| crystal | space group | case | method | remark | result | experiment |
|---|---|---|---|---|---|---|
| ordered W0.5Mo0.5Te2 | P21/m, no. 11 | under uniaxial strain of -2.4% in the [010] direction | PBE+D3(BJ) | - | N(E) within ~0.4 eV of E_F 0.347 states/eV per atom; strain energy E_s 4.452 meV per atom; uniaxial stress (tension positive) -2.038 GPa | - |
| TiHfSr2O6 | I4/m, no. 87 | +2.4% biaxial strain parallel to (001) | GGA-PBEsol | - | electron effective mass 0.71 mₑ | - |
| Ca3ZrCAs2 | P-6m2 | - | MACE-MPA-0 (machine-learned potential) | - | frequency of the lowest Γ-point optical mode (negative values denote imaginary frequencies) 55.81 cm⁻¹ | - |
| ordered Ga0.2Al0.8P | Cm, no. 8 | +2% biaxial strain parallel to (001) | GGA-PBEsol | - | electron effective mass 0.35 mₑ | - |
| Sn2KAsBr2 | P-6m2, no. 187 | sheared by +3.6% between the [0001] and [11-20] axes | GGA-PBEsol | without LO-TO splitting | highest Γ-point phonon frequency 162 cm⁻¹ | - |
| CdI2-type platinum diselenide | - | (0001) in-plane biaxial strain of -3%, no out-of-plane cell relaxation | PBE+D3(BJ) | - | frequency of the lowest Γ-point optical mode (negative values denote imaginary frequencies) 167.3 cm⁻¹ | - |
| ordered Ta0.5Nb0.5C | P-3m1, no. 164 | - | GGA-PBEsol | - | N(E) within ~0.2 eV of E_F 0.207 states/eV per atom | - |
| SnGeSi2O8 | Cmmm | +1.6% biaxial strain in the (001) plane | GGA-PBE | - | electron effective mass 0.28 mₑ | - |
| cubic BTO | - | under uniaxial strain of +1% in the [110] direction | HSE03 | - | calculated lowest direct bandgap 2.908 eV | unstrained BaTiO3 (Pm-3m): band gap 3.41 eV (thermal gap from high-temperature equilibrium conductivity (above 600 C), conductivity minimum vs PO2) |
| V2Zr2GeSi | P4mm, no. 99 | - | GGA-PBEsol | - | N(E) within ~0.2 eV of E_F 0.477 states/eV per atom | - |
| PbCdTe2 | P3m1 | - | r²SCAN+rVV10 | - | calculated band gap 1.01 eV | - |
| indium monoselenide (InSe) | - | atomically thin sheet, under an in-plane biaxial strain of -0.75% | GGA-PBEsol | - | electron effective mass 0.18 mₑ | - |
| table salt (NaCl) | - | constrained to the AgCl lattice | HSE06 | - | calculated band gap 6.82 eV | unstrained NaCl (NaCl structure, Fm-3m): band gap 8.6 eV |
| Hf2ZrSe6 | - | sheet | GGA-PBEsol | - | ionization energy 5.48 eV | - |
| GaAl5P2Sb4 | Cm | +4.5% uniaxial strain along [010] | HSE06@PBE | - | calculated band gap 0.82 eV | - |
| ordered W0.75Mo0.25O3 | Pmmm, no. 47 | - | GGA-PBEsol | doubtful: it includes the strain energy of another functional's geometry | E_form -2.11 eV per atom | - |
| Al4ScNa | Pm, no. 6 | - | GGA-PBEsol | - | a 4.926 angstrom; b lattice parameter 3.131 angstrom; lattice constant c 7.788 angstrom; crystallographic density D_x 2.548 g/cm³; average distance from each atom to its closest neighbor 2.834 angstrom; β (conventional cell) 107.4 degrees | - |
| Hg2MgN2 | I4/mcm, no. 140 | - | GGA-PBE | - | E_form 1.23 eV per atom | - |
| ZnSiO3 | Pbcm | - | PBEsol0 | - | calculated band gap 6.10 eV | - |
| TiSiC2 | P63mc, no. 186 | - | PET-MAD-S 1.6+D3(BJ) (machine-learned potential) | - | frequency of the lowest Γ-point optical mode (negative values denote imaginary frequencies) 128.9 cm⁻¹ | - |
| AlMg | R-3m, no. 166 | under uniaxial strain of +1.5% in the [1-100] direction | GGA-PBEsol | - | calculated band gap 0.00 eV | unstrained AlMg (phase not stated): band gap 0 eV (metallic, no gap) |
| Ta2WMo2 | Fmmm | - | rSCAN | - | N(E) within ~0.2 eV of E_F 0.539 states/eV per atom | - |
| InHg2AgSe4 | Cm, no. 8 | - | LDA | - | calculated band gap 0.00 eV | - |
| Al2LaCsGe2 | Pmm2, no. 25 | - | PET-MAD-S 1.6 (machine-learned potential) | - | E_form -0.29 eV per atom | - |
| Pd11Ir4Mn5B | P4/mmm, no. 123 | - | GGA-PBE | - | volume per atom 14.6 Å^3/atom | - |
| delafossite PdCoO2 | R-3m | - | GGA-PBE | - | volume per atom 10.5 Å^3/atom | - |
| indium (In) | I-43d, no. 220 | -3% biaxial strain parallel to (001) | r²SCAN | - | N(E) within ~0.2 eV of E_F 0.465 states/eV per atom; average of the two in-plane principal stresses (tension taken as positive) -1.080 GPa | - |
| MgY2O4 | I4/mmm | at 8 GPa | HSE06@PBE | - | calculated band gap 4.79 eV | - |
| TaTiV2O8 | Cm | -1% biaxial strain in the (001) plane | GGA-PBEsol | - | calculated band gap 0.00 eV | - |
| beta-mercuric sulfide | - | - | GGA-PBE | - | Voigt–Reuss–Hill shear modulus 11.95 GPa; VRH-averaged elastic modulus E 33.37 GPa; elastic stiffness c44 19.34 GPa; transverse sound velocity v_t of the polycrystalline aggregate 1.295 km/s; elastic Debye temperature θ_D 145.2 K | C44 26.4 GPa (β, 300 K); HgS (cinnabar, P3121): transverse speed of sound 1.27 km/s; HgS (phase not stated): Debye temperature 152 K (calorimetric, extrapolated to 0 K) |
| VLi2O2 | C2/m, no. 12 | - | GGA-PBEsol | - | magnetization M 0.00 μB/atom | - |
| ordered Si0.5Ge2.5N4 | I-4, no. 82 | -0.75% biaxial strain parallel to (001) | GGA-PBE | doubtful | directional harmonic mean hole mass ⟨1/m_h*⟩⁻¹ 1.471 mₑ | - |